Simulation summary

## Tl2CeSnTe4 (No. 10)
r²SCAN+rVV10 results
states at the Fermi level: 0.92 per eV per atom

## BaAu4In2Al (R-3m)
r2SCAN meta-GGA results
states at the Fermi level: 0.31 per eV per atom

## Fe4Zn (I4/m)
r2SCAN meta-GGA results
states at the Fermi level: 0.57 per eV per atom

## Ca3Mg7In4 (C2/m)
r2SCAN meta-GGA results
states at the Fermi level: 0.42 per eV per atom

## Y2Pd5Ag (No. 55)
r2SCAN meta-GGA results
states at the Fermi level: 0.18 per eV per atom

## La6Sb5As (No. 12)
r²SCAN+rVV10 results
states at the Fermi level: 0.067 per eV per atom

## CaPd4Sn6 (No. 121)
r2SCAN meta-GGA results
states at the Fermi level: 0.53 per eV per atom

## Ba2Rh5Si4 (Fmmm)
r2SCAN meta-GGA results
states at the Fermi level: 0.55 per eV per atom

## Cu2AlTeSe2 (Cmc21)
r2SCAN meta-GGA results
states at the Fermi level: 0.52 per eV per atom

## Zr4Cu3Zn (P4/mmm)
r2SCAN meta-GGA results
states at the Fermi level: 0.55 per eV per atom

## W3Ru3Ir2 (No. 47)
r2SCAN meta-GGA results
states at the Fermi level: 0.64 per eV per atom

## BaPdNpTe3 (P21/m)
r²SCAN+rVV10 results
states at the Fermi level: 0.33 per eV per atom